compound	symmetry	system	method	theoretical density [g/cm³]
triclinic Cu8In4Al4OS15	#1	without spin polarization	HSEsol	4.27